When Fe (Im-3m) is measured, the density is 7.9 g/cm³ (99.95% pure) and a = 2.866 Å (α, cI2, 298 K). With PBE, we obtain for bcc iron a ρ of 8.120 g/cc, an average nearest-neighbor distance of 2.457 Å, a unit-cell edge length a of 2.837 Å and a mean Fe-site bond distance (CN = 8) of 2.457 Å.

With PBE, we obtain for NaCu3Ru2S6 (space group C2/m, No. 12) (+1.12% shear strain between [100] and [010]) an average nearest-neighbor distance of 2.236 Å, a distance from sodium to the closest atom in its first coordination shell of 2.800 Å and a distance from Na to its farthest first-shell neighbor of 2.871 Å.

With SCAN, we obtain for Hf3TiN4 (space group Pm-3m) (+3% biaxial strain in the (001) plane, other dimensions held) a calculated electronic band gap of 0.00 eV.

Calculations on Cs3YbF6 (space group Fm-3m, No. 225) with PBE (remark: doubtful: the cell is unstable against strain in DFT) yield a second-order elastic constant C11 of 54.19 GPa, a second-order elastic constant C12 of 10.16 GPa and a second-order elastic constant C44 of -52.97 GPa.

Calculations on NbBSi2 (space group R3m, No. 160) with PET-OMat-S (machine-learned potential) (remark: doubtful: it relaxed to a cell whose proportions differ from the given one's by over 8%) yield a volume of 13.8 A^3/atom.

Calculations on In5GaN6 (space group P31m, No. 157) with PET-OMat-S (machine-learned potential) yield a second-order elastic constant C44 of 54.56 GPa, a VRH Poisson's ratio of 0.289, a HV (empirical estimate) of 9.251 GPa, a polycrystalline longitudinal sound velocity of 5.594 km/s, a transverse acoustic velocity vT in polycrystalline form of 3.049 km/s and a Debye temperature from elastic constants of 408.0 K.

Calculations on gallium bismuthide (GaBi) (space group P4/nmm, No. 129) with PBE yield a calculated electronic band gap of 0.00 eV.

With optB88-vdW, we obtain for WMoTe4 (space group P-6m2, No. 187) (-2.25% biaxial strain in the (0001) plane) an orientationally averaged effective hole mass (harmonic average) of 0.624 m₀.